{"compound": "(0001) beta-Ge₃N₄ surface", "system": "4.7 Å thick film", "method": "PBE", "valence band maximum below the vacuum level [eV]": 6.11}